Q: What does LDA give for a (0001)-oriented NaMo$_{3}$S$_{3}$ surface [P6$_{3}$/m] (slab thickness = 4.4 Å) (remark: doubtful: it includes the strain energy of another functional's geometry)?
A: The E$_{surf}$ is 1.25 J m⁻².

Q: What does r2SCAN+SOC give for the (111) surface of ThTl3 [Pm-3m] (8.2 Å film) (remark: doubtful: it includes the strain energy of another functional's geometry)?
A: The E$_{surf}$ is 0.77 J m⁻².

Task: estimate the PBE+D3(BJ) result for a (100)-oriented InAl$_{2}$P$_{3}$ surface [Cmc2$_{1}$] (slab thickness = 12.0 Å) (remark: doubtful: it includes the strain energy of another functional's geometry).
Answer: E$_{surf}$ 1.01 J m⁻²

Task: estimate the PET-OMAD-S (machine-learned potential) result for the (11-20) surface of GeBiTe2 [R-3m] (8.3 Å film).
Answer: E$_{surf}$ 0.38 J m⁻²

Task: estimate the PBE result for a (11-20)-oriented ordered In$_{0.5}$Al$_{0.5}$P$_{0.5}$As$_{0.5}$ surface [P3m1] (slab thickness = 4.1 Å).
Answer: E$_{surf}$ 0.42 J m⁻²

Q: What does PBEsol+D3(BJ) give for a (110)-oriented zinc-blende gallium(III) nitride surface [F-43m] (slab thickness = 7.9 Å) (remark: doubtful: it includes the strain energy of another functional's geometry)?
A: The E$_{surf}$ is 2.49 J m⁻².

Task: estimate the LDA result for the (11-20) surface of PbCdTe2 [R-3m] (4.4 Å film) (remark: doubtful: it includes the strain energy of another functional's geometry).
Answer: E$_{surf}$ 0.28 J m⁻²

In experiments on TiC (Fm-3m), the mean surface energy is 1.19 J/m² (polycrystal).
Q: What does revPBE give for a (001)-oriented B1 titanium monocarbide surface (slab thickness = 6.4 Å) (remark: doubtful: it includes the strain energy of another functional's geometry)?
A: The E$_{surf}$ is 1.51 J m⁻².

Task: estimate the PET-OMat-S (machine-learned potential) result for the (11-20) surface of TiCrC2 [R-3m] (5.9 Å film).
Answer: E$_{surf}$ 2.47 J m⁻²

Q: What does PBE give for a (100)-oriented HfTi$_{2}$ surface [C2/m] (slab thickness = 21.2 Å)?
A: The E$_{surf}$ is 2.06 J m⁻².

Task: estimate the r2SCAN result for a (100)-oriented ordered Ta$_{0.5}$Nb$_{0.5}$C surface [C2/m] (slab thickness = 11.1 Å) (remark: doubtful: it includes the strain energy of another functional's geometry).
Answer: E$_{surf}$ 1.55 J m⁻²

Task: estimate the CHGNet 0.3.0 (machine-learned potential) result for the (010) surface of MgZn2SeTe2 [Imm2] (8.6 Å film).
Answer: E$_{surf}$ 0.18 J m⁻²

Q: What does MACE-MPA-0 (machine-learned potential) give for the (001) surface of AuGa [Pnma] (12.9 Å film)?
A: The E$_{surf}$ is 0.61 J m⁻².

Task: estimate the PBE+rVV10L result for the (010) surface of VWSi4 [Cmmm] (7.8 Å film) (remark: doubtful: it includes the strain energy of another functional's geometry).
Answer: E$_{surf}$ 2.60 J m⁻²

Q: What does PET-MAD-S 1.6 (machine-learned potential) give for the (100) surface of TiNbSi2 [Immm] (3.6 Å film)?
A: The E$_{surf}$ is 1.93 J m⁻².

Measurements on ZrO2 (amorphous) find a mean surface energy of 0.7 J/m² (surface enthalpy, derived from experimental data).
Task: estimate the PBE result for a (001)-oriented rutile-type zirconium dioxide surface (slab thickness = 8.1 Å).
Answer: E$_{surf}$ 1.84 J m⁻²

Task: estimate the PBEsol result for the (010) surface of Nb2O5 [Pmmn] (19.3 Å film) (remark: doubtful: it includes the strain energy of another functional's geometry).
Answer: E$_{surf}$ 0.79 J m⁻²

Task: estimate the PET-MAD-S 1.6+D3(BJ) (machine-learned potential) result for the (010) surface of CsGeBr2Cl [Cm] (4.0 Å film).
Answer: E$_{surf}$ 0.19 J m⁻²

Q: What does LDA give for a (11-20)-oriented MoSiC$_{2}$ surface [P6$_{3}$mc] (slab thickness = 6.1 Å)?
A: The E$_{surf}$ is 2.23 J m⁻².

Q: What does SevenNet-l3i5 (machine-learned potential) give for the (100) surface of HInO2 [Pmn21] (10.0 Å film)?
A: The E$_{surf}$ is 1.10 J m⁻².

Task: estimate the PET-OMAD-S+D3(BJ) (machine-learned potential) result for a (100)-oriented ordered AlP$_{0.8}$As$_{0.2}$ surface [I-4] (slab thickness = 4.4 Å).
Answer: E$_{surf}$ 1.47 J m⁻²

Q: What does PBEsol+D3(BJ) give for a (100)-oriented In$_{2}$PBr surface [Pmn2$_{1}$] (slab thickness = 4.1 Å)?
A: The E$_{surf}$ is 0.36 J m⁻².

Q: What does PBE give for a (010)-oriented ordered Cd$_{0.25}$Hg$_{0.5}$Zn$_{0.25}$S surface [Cm] (slab thickness = 6.2 Å)?
A: The E$_{surf}$ is 0.27 J m⁻².

Q: What does MACE-MPA-0 (machine-learned potential) give for the (11-20) surface of CoAuIn4 [R-3m] (4.5 Å film)?
A: The E$_{surf}$ is 0.69 J m⁻².